Relaxed structures from a DFT study of Al on Ge's site next to Bi on Ge's site in Ge (Fd-3m); at the measured lattice

They can include metastable forms, forms that only their symmetry keeps from distorting, and reference structures, such as a clean host or a free molecule. Many lattices were held, and may come from another functional. Learned potentials proposed many of the starting structures, and made any amorphous part.

A supercell with the defect (1 Al, 1 Bi and 62 Ge atoms), relaxed in r2SCAN:
64
Lattice="-11.3141 0.0001 0 -0.0001 11.3155 0 0 0 -11.3156" pbc="T T T"
Ge -10.572 0.716 -10.584
Ge -4.978 0.688 -10.581
Ge -7.775 3.536 -10.598
Ge -2.113 3.572 -10.584
Ge -10.607 6.369 -10.598
Ge -4.954 6.363 -10.604
Ge -7.781 9.19 -10.605
Ge -2.141 9.167 -10.581
Ge -6.366 2.126 -9.192
Ge -0.704 2.125 -9.194
Ge -9.196 4.947 -9.188
Ge -3.537 4.965 -9.179
Ge -6.366 7.778 -9.192
Ge -0.703 7.778 -9.192
Ge -9.178 10.607 -9.179
Ge -3.534 10.61 -9.182
Ge -7.767 0.714 -7.792
Ge -2.117 0.712 -7.777
Ge -10.61 3.533 -7.767
Ge -4.961 3.536 -7.783
Ge -7.783 6.361 -7.776
Ge -2.115 6.377 -7.792
Ge -10.607 9.184 -7.783
Ge -4.954 9.19 -7.777
Ge -9.175 2.102 -6.383
Ge -3.538 2.138 -6.381
Ge -6.371 4.947 -6.361
Ge -0.727 4.968 -6.383
Ge -9.196 7.773 -6.361
Ge -3.537 7.765 -6.38
Ge -6.379 10.607 -6.38
Ge -0.692 10.606 -6.381
Ge -10.574 0.676 -4.984
Ge -4.975 0.716 -4.987
Ge -2.153 3.569 -4.984
Ge -4.961 6.369 -4.951
Ge -7.775 9.183 -4.951
Ge -2.113 9.169 -4.987
Ge -7.791 3.533 -4.948
Ge -10.61 6.352 -4.948
Al -0.507 2.322 -3.736
Ge -3.538 4.967 -3.552
Ge -3.646 10.498 -3.629
Ge -9.177 10.607 -3.552
Ge -6.364 2.125 -3.539
Ge -9.174 4.969 -3.516
Ge -6.366 7.778 -3.541
Ge -0.704 7.779 -3.539
Bi -2.05 0.779 -2.194
Ge -7.781 0.712 -2.127
Ge -10.574 3.57 -2.091
Ge -4.975 3.572 -2.131
Ge -7.766 6.378 -2.128
Ge -2.117 6.362 -2.126
Ge -10.571 9.169 -2.131
Ge -4.977 9.167 -2.102
Ge -9.177 2.138 -0.705
Ge -6.379 4.966 -0.706
Ge -0.691 4.967 -0.705
Ge -9.178 7.765 -0.706
Ge -3.534 7.767 -0.709
Ge -6.377 10.611 -0.709
Ge -3.646 2.215 -0.597
Ge -0.614 10.498 -0.597

A supercell with the defect (1 Al, 1 Bi and 62 Ge atoms), relaxed in HSE06:
64
Lattice="-11.3141 0.0001 0 -0.0001 11.3155 0 0 0 -11.3156" pbc="T T T"
Ge -10.573 0.717 -10.585
Ge -4.976 0.687 -10.583
Ge -7.775 3.536 -10.598
Ge -2.113 3.57 -10.585
Ge -10.607 6.368 -10.598
Ge -4.954 6.363 -10.604
Ge -7.781 9.19 -10.604
Ge -2.141 9.168 -10.583
Ge -6.365 2.127 -9.193
Ge -0.704 2.125 -9.193
Ge -9.196 4.947 -9.188
Ge -3.537 4.965 -9.18
Ge -6.366 7.778 -9.192
Ge -0.702 7.779 -9.193
Ge -9.179 10.608 -9.18
Ge -3.533 10.611 -9.182
Ge -7.767 0.714 -7.792
Ge -2.118 0.711 -7.776
Ge -10.611 3.533 -7.766
Ge -4.961 3.536 -7.783
Ge -7.783 6.361 -7.775
Ge -2.115 6.377 -7.792
Ge -10.607 9.183 -7.783
Ge -4.954 9.19 -7.777
Ge -9.176 2.102 -6.382
Ge -3.538 2.137 -6.382
Ge -6.371 4.947 -6.361
Ge -0.727 4.968 -6.383
Ge -9.196 7.773 -6.361
Ge -3.537 7.766 -6.379
Ge -6.378 10.607 -6.38
Ge -0.692 10.606 -6.382
Ge -10.574 0.673 -4.984
Ge -4.974 0.717 -4.985
Ge -2.155 3.569 -4.984
Ge -4.961 6.368 -4.951
Ge -7.775 9.183 -4.951
Ge -2.113 9.17 -4.985
Ge -7.792 3.533 -4.947
Ge -10.611 6.352 -4.947
Al -0.508 2.321 -3.735
Ge -3.538 4.967 -3.551
Ge -3.642 10.503 -3.627
Ge -9.176 10.606 -3.551
Ge -6.365 2.125 -3.539
Ge -9.175 4.969 -3.517
Ge -6.365 7.779 -3.541
Ge -0.704 7.779 -3.539
Bi -2.051 0.778 -2.193
Ge -7.782 0.711 -2.126
Ge -10.574 3.57 -2.088
Ge -4.974 3.57 -2.131
Ge -7.766 6.378 -2.128
Ge -2.118 6.362 -2.126
Ge -10.573 9.17 -2.131
Ge -4.976 9.168 -2.102
Ge -9.176 2.137 -0.705
Ge -6.378 4.965 -0.706
Ge -0.692 4.967 -0.705
Ge -9.179 7.766 -0.706
Ge -3.533 7.768 -0.71
Ge -6.376 10.611 -0.71
Ge -3.641 2.212 -0.602
Ge -0.617 10.503 -0.601

A supercell with the defect (1 Al, 1 Bi and 62 Ge atoms), relaxed in PBEsol:
64
Lattice="-11.3141 0.0001 0 -0.0001 11.3155 0 0 0 -11.3156" pbc="T T T"
Ge -10.574 0.714 -10.584
Ge -4.975 0.685 -10.584
Ge -7.776 3.536 -10.596
Ge -2.115 3.57 -10.584
Ge -10.608 6.368 -10.596
Ge -4.956 6.361 -10.603
Ge -7.783 9.188 -10.603
Ge -2.144 9.169 -10.584
Ge -6.362 2.126 -9.196
Ge -0.704 2.126 -9.195
Ge -9.198 4.945 -9.185
Ge -3.537 4.965 -9.178
Ge -6.366 7.778 -9.192
Ge -0.703 7.782 -9.196
Ge -9.179 10.607 -9.178
Ge -3.535 10.61 -9.18
Ge -7.765 0.715 -7.794
Ge -2.117 0.712 -7.778
Ge -10.613 3.531 -7.763
Ge -4.963 3.536 -7.783
Ge -7.784 6.36 -7.774
Ge -2.114 6.379 -7.794
Ge -10.608 9.181 -7.783
Ge -4.956 9.188 -7.776
Ge -9.176 2.099 -6.382
Ge -3.541 2.134 -6.383
Ge -6.373 4.945 -6.359
Ge -0.73 4.967 -6.382
Ge -9.198 7.771 -6.359
Ge -3.537 7.764 -6.38
Ge -6.38 10.607 -6.38
Ge -0.695 10.603 -6.383
Ge -10.574 0.665 -4.984
Ge -4.975 0.713 -4.985
Ge -2.164 3.57 -4.985
Ge -4.963 6.368 -4.95
Ge -7.776 9.181 -4.95
Ge -2.115 9.169 -4.985
Ge -7.796 3.531 -4.945
Ge -10.613 6.348 -4.945
Al -0.483 2.346 -3.759
Ge -3.641 10.503 -3.626
Ge -6.363 2.126 -3.54
Ge -9.175 4.969 -3.513
Ge -3.541 4.969 -3.549
Ge -6.361 7.782 -3.54
Ge -0.703 7.781 -3.54
Ge -9.175 10.604 -3.549
Bi -2.032 0.797 -2.212
Ge -7.78 0.712 -2.127
Ge -10.573 3.571 -2.08
Ge -4.975 3.57 -2.128
Ge -7.764 6.38 -2.13
Ge -2.117 6.363 -2.127
Ge -10.573 9.169 -2.128
Ge -4.974 9.17 -2.099
Ge -9.175 2.135 -0.702
Ge -6.38 4.965 -0.706
Ge -0.694 4.969 -0.702
Ge -9.178 7.764 -0.705
Ge -3.535 7.766 -0.708
Ge -6.378 10.61 -0.708
Ge -3.641 2.211 -0.602
Ge -0.619 10.503 -0.602

A supercell with the defect (1 Al, 1 Bi and 62 Ge atoms), relaxed in RPBE:
64
Lattice="-11.3141 0.0001 0 -0.0001 11.3155 0 0 0 -11.3156" pbc="T T T"
Ge -10.575 0.713 -10.584
Ge -4.973 0.683 -10.586
Ge -7.777 3.536 -10.597
Ge -2.116 3.568 -10.584
Ge -10.607 6.367 -10.597
Ge -4.956 6.36 -10.603
Ge -7.784 9.188 -10.603
Ge -2.146 9.171 -10.586
Ge -6.36 2.127 -9.197
Ge -0.704 2.125 -9.195
Ge -9.199 4.944 -9.184
Ge -3.537 4.964 -9.178
Ge -6.367 7.777 -9.192
Ge -0.702 7.783 -9.197
Ge -9.179 10.607 -9.178
Ge -3.535 10.609 -9.179
Ge -7.763 0.715 -7.795
Ge -2.117 0.712 -7.778
Ge -10.613 3.53 -7.761
Ge -4.962 3.537 -7.781
Ge -7.784 6.36 -7.775
Ge -2.114 6.38 -7.795
Ge -10.607 9.183 -7.781
Ge -4.956 9.188 -7.775
Ge -9.178 2.097 -6.38
Ge -3.541 2.132 -6.381
Ge -6.375 4.944 -6.359
Ge -0.732 4.966 -6.381
Ge -9.199 7.769 -6.359
Ge -3.538 7.763 -6.379
Ge -6.381 10.606 -6.379
Ge -0.697 10.603 -6.381
Ge -10.578 0.666 -4.98
Ge -4.975 0.713 -4.984
Ge -2.163 3.566 -4.98
Ge -4.962 6.367 -4.951
Ge -7.777 9.182 -4.951
Ge -2.116 9.169 -4.984
Ge -7.797 3.53 -4.945
Ge -10.613 6.346 -4.945
Al -0.474 2.355 -3.768
Ge -3.637 10.507 -3.622
Ge -6.364 2.125 -3.54
Ge -9.176 4.968 -3.511
Ge -3.541 4.967 -3.546
Ge -6.36 7.784 -3.541
Ge -0.704 7.78 -3.539
Ge -9.177 10.604 -3.546
Bi -2.02 0.809 -2.224
Ge -7.78 0.712 -2.127
Ge -10.576 3.567 -2.081
Ge -4.975 3.569 -2.128
Ge -7.763 6.381 -2.13
Ge -2.117 6.363 -2.127
Ge -10.575 9.169 -2.128
Ge -4.972 9.172 -2.097
Ge -9.177 2.132 -0.702
Ge -6.381 4.965 -0.705
Ge -0.697 4.967 -0.702
Ge -9.179 7.763 -0.705
Ge -3.535 7.765 -0.708
Ge -6.379 10.609 -0.708
Ge -3.637 2.207 -0.606
Ge -0.622 10.507 -0.606
